monoclinic CoIrSb6 (cobalt iridium antimonide) [#12], elements: Co and Ir
functional: r2SCAN
lowest Co–Ir antisite pair formation energy: 0.01 eV